Computed values

1. ZnO(0001) (wurtzite, hydroxylated, 5.6 bridging OH/nm²), surface Zn atom (bonded to 4 O; 1.3 Å below the adsorbate-free surface's top heavy atom; one of 2 alike) beside the adsorbed product of the step O-ZnEt* + N2O → O-Zn(OEt)* + N2 (earlier: ZnEt2 binds at O-H and loses Et as C2H6), 0.92 nm⁻² coverage: PBEsol ΔSCF on r²SCAN+rVV10 geometries (remark: its lab check passed, but had no case like this; the slab has an unscreened polarization field; the slab's own field lowers the top's lines by roughly 0.2 eV against the substrate's; the product may have lower forms) core-level Zn 2p3/2 binding-energy shift (relative to the substrate's own line) 0.29 eV